When restructured a-HfO₂ with F after adsorption of 3.3 HF molecules per nm² (1.20 nm² surface cell) is calculated with r²SCAN+rVV10 (remark: a rebuilt layer, which a real surface needn't reach; from a provisional projection; one patch of a glass that a learned potential made), the mean ICOHP per H-O bond, added H with 1 O neighbors is -9.07 eV and the ICOBI bond index of the H–O bonds, averaged over added H with O coordination number 1 is 0.73. We ran r²SCAN+rVV10 on the surface obtained by adsorbing 3.4 HBr per nm² on the bare (101) face of anatase TiO₂ (1.16 nm² surface cell) (remark: from a provisional projection) and found that its mean ICOHP per H-O bond, added H with 1 O neighbors is -9.16 eV and its ICOBI bond index of the H–O bonds, averaged over added H with O coordination number 1 is 0.75. When initially bare bixbyite In2O3(111), after adsorbing 6.8 H per nm² (1.78 nm² cell) is calculated with r²SCAN+rVV10 (remark: a rebuilt layer, which a real surface needn't reach; electrons probably enter the slab's conduction band, so it's sensitive to the cell and method; from a provisional projection), the mean ICOHP per H-O bond, added H with 1 O neighbors is -9.28 eV and the ICOBI bond index of the H–O bonds, averaged over added H with O coordination number 1 is 0.81. When α-Al₂O₃(0001) (initially bare) at a coverage of 0.7 HF/nm² (1.37 nm² surface cell) is calculated with r²SCAN+rVV10 (remark: from a provisional projection), the mean ICOHP per H-O bond, added H with 1 O neighbors is -9.08 eV and the ICOBI bond index of the H–O bonds, averaged over added H with O coordination number 1 is 0.77.